Calculated properties

BaCuTeF (space group P4/nmm, No. 129) / DFT (LDA) (remark: without LO-TO splitting) / highest-frequency Γ mode without LO–TO splitting 258 cm-1